HSE06 on r²SCAN geometries gives a metal with a share of the trapped electrons at an O vacancy holding one H (charge -1; with two electrons trapped on metals) in a-In–Ga–Zn–O with cation ratio In:Ga:Zn = 1:1:2 (remark: such values missed their lab check; a learned potential made the glass; most sites may ionize in a larger cell; some sites include a lasting rearrangement of the glass; most sites are probably less stable than at charge +1) a size of the quadrupole coupling C_Q of ⁶⁷Zn (mean over 6 sites where that is Zn) of 24.0 MHz, a size of the quadrupole coupling C_Q of ⁶⁷Zn (lowest of 6 sites where that is Zn) of 14.0 MHz, a size of the quadrupole coupling C_Q of ⁶⁷Zn (highest of 6 sites where that is Zn) of 38.3 MHz and a scatter (1σ) of the size of the quadrupole coupling C_Q of ⁶⁷Zn (over 6 sites where that is Zn) of 8.2 MHz. rev-vdW-DF2//r²SCAN+rVV10 predicts that the reaction Hf* + 4 F* + 3 CH3COOH(g) → Hf vacancy + HfF(CH3COO)3(g) + 3 HF(g) at a top Hf atom (originally bonded to already come out onto the surface, 6.3 Å from its site, and has 6 F) on fluorinated monoclinic HfO2(-111), with 18.3 F per nm² (in a rebuilt form of the surface, 1.31 nm² cell) (remark: r2SCAN+rVV10 missed its lab check on which materials etch; the surface has many rebuilt forms, and lower ones may exist; the surface is metastable, as it has a lower form) has an overall reaction energy per atom removed of 2.57 eV. RPBE on r²SCAN+rVV10 geometries predicts that single Ir atom on freestanding pristine monolayer GaSe (remark: the same calculation in r2SCAN+rVV10 missed its lab check; may not be converged) has an energy relative to the free atom (at the transition state for passing through) of -1.27 eV. DFT (r2SCAN) predicts that a Zn atom (bonded to 3 O; to 4 O without the defect; 2.50 Å from the defect) at an O vacancy (charge 0; the missing O was bonded to 2 In, 1 Ga and 1 Zn; nearest metals Ga at 1.4 Å, In at 2.0 Å, Zn at 2.5 Å, In at 2.7 Å and Zn at 3.2 Å) in amorphous InGaZnO4 (remark: such values missed their lab check; a learned potential made the glass) has a quadrupole coupling C_Q of ⁶⁷Zn of 46.0 MHz and a field-gradient asymmetry η of 0.85.